DFT results

Compound, Symmetry, Method, Theoretical density [g/cm^3], Energy relative to the most stable decomposition products [meV/atom], Cohesive energy (E_coh) [eV per atom]
MgCuP, F-43m, r2SCAN+rVV10, 4.10, 69, 3.62